{"formula": "silver selenide", "sg": "P4_2/m, no. 84", "xc": "r2SCAN", "formation enthalpy [eV per atom]": -0.13, "expt.": "Ag2Se (P212121): formation enthalpy -9 kcal/mol (298 K)"}